First-principles data

[r2SCAN on HSE06 geometries] monoclinic HfO2 (P21/c), Ca on Hf's site next to Nb on Hf's site, charge 0, spin 1/2, about C1 symmetry, nucleus: Nb with 7 O at 1.86 to 2.32 Å, part of the defect, 3.73 Å from the atom with the most spin (remark: this charge is never the stable one): N↑ − N↓ in the atom's Voronoi cell = -0.002 electrons
[r2SCAN on HSE06 geometries] 4H-SiC (P63mc, hexagonal), F–B defect pair (F_i–B_Si), 4H polytype, charge -1, spin 1/2, on the quasi-cubic site of Si, about C1 symmetry, nucleus: C with 3 Si at 1.80 to 1.83 Å and 1 F at 1.90 Å, with the most spin (remark: this charge is never the stable one): N↑ − N↓ in the atom's Voronoi cell = 0.602 electrons
[HSE06] monoclinic ZrO2 (P21/c, monoclinic), Ta–Cl defect pair (Ta_Zr–Cl_O), charge +1, spin 1/2, on the O site with 3 Zr at a mean 2.09 Å, about C1 symmetry, nucleus: Zr with 7 O at 2.04 to 2.25 Å, 3.34 Å from the atom with the most spin: N↑ − N↓ in the atom's Voronoi cell = 0.013 electrons, s-projected spin magnetization within the atom's PAW sphere = 0.003 electrons, d-projected spin magnetization within the atom's PAW sphere = 0.009 electrons
[PBEsol on HSE06 geometries] Si, Cr–Zn defect pair (Cr_i–Zn_Si), charge -1, spin 5/2, about C3v symmetry, nucleus: Si with 3 Si at 2.34 to 2.38 Å, 1 Zn at 2.45 Å and 1 Cr at 2.68 Å, 2.68 Å from the atom with the most spin, mean of 3 alike: N↑ − N↓ in the atom's Voronoi cell = 0.067 electrons
[HSE06] AlN, Y–Ge defect pair (Y_Al–Ge_Al), charge 0, spin 1/2, about C1 symmetry, nucleus: Y with 5 N at 2.16 to 2.93 Å, part of the defect, 2.92 Å from the atom with the most spin (remark: this charge is never the stable one): N↑ − N↓ in the atom's Voronoi cell = 0.119 electrons, s-projected spin magnetization within the atom's PAW sphere = 0.004 electrons, local p-channel spin population (PAW-sphere projection) = 0.042 electrons, d-projected spin magnetization within the atom's PAW sphere = 0.065 electrons, atomic f spin population ρ_f (PAW sphere) = 0.012 electrons
[r2SCAN on HSE06 geometries] MgO, Ti–Na defect pair (Ti_Mg–Na_Mg), charge 0, spin 1/2, about Cs symmetry, nucleus: Ti with 6 O at 1.98 to 2.12 Å, part of the defect and with the most spin: N↑ − N↓ in the atom's Voronoi cell = 0.882 electrons
[PBEsol on HSE06 geometries] HfSiO4 (I41/amd, tetragonal), vacancy–B defect pair (Vac_O–B_Si), charge +2, spin 1/2, about Cs symmetry, nucleus: Si with 4 O at 1.62 to 1.63 Å, 3.34 Å from the atom with the most spin, mean of 2 alike: N↑ − N↓ in the atom's Voronoi cell = -0.001 electrons
[DD-PBE0 on HSE06 geometries] sinoite (Si2N2O), O–F defect pair (O_N–F_O), charge +1, spin 1/2, about C1 symmetry, nucleus: Si with 2 N at 1.71 Å and 1 O at 1.86 Å, with the most spin (remark: this charge is never the stable one): N↑ − N↓ in the atom's Voronoi cell = 0.560 electrons
[PBEsol on HSE06 geometries] zinc-blende GaAs (F-43m), S on As's site next to interstitial H, charge +1, spin 1/2, about C3v symmetry, nucleus: Ga with 4 As at 2.44 to 2.45 Å, 6.78 Å from the atom with the most spin, mean of 3 alike (remark: this charge is never the stable one): N↑ − N↓ in the atom's Voronoi cell = 0.017 electrons
[r2SCAN on HSE06 geometries] β-Si3N4 (P63/m), Mg on Si's site next to Si on N's site, charge 0, spin 1/2, on the N site with 3 Si at a mean 1.73 Å, about Cs symmetry, nucleus: Si with 3 N at 1.87 to 1.99 Å, part of the defect, 4.6 Å from the atom with the most spin: N↑ − N↓ in the atom's Voronoi cell = 0.001 electrons
[r2SCAN on HSE06 geometries] rutile SnO2, Co on the Sn site, charge 0, spin 1/2, about D2h symmetry, nucleus: Sn with 6 O at 2.06 to 2.09 Å, 3.68 Å from the atom with the most spin, mean of 4 alike: N↑ − N↓ in the atom's Voronoi cell = 0.000 electrons
[PBEsol on HSE06 geometries] alpha-quartz SiO2 (P3221, trigonal), Cu–S defect pair (Cu_i–S_O), charge 0, spin 1/2, about C1 symmetry, nucleus: Cu with 2 O at 2.15 to 2.22 Å, 1 S at 2.22 Å and 1 Si at 2.26 Å, part of the defect and with the most spin (remark: this charge is never the stable one): N↑ − N↓ in the atom's Voronoi cell = 0.319 electrons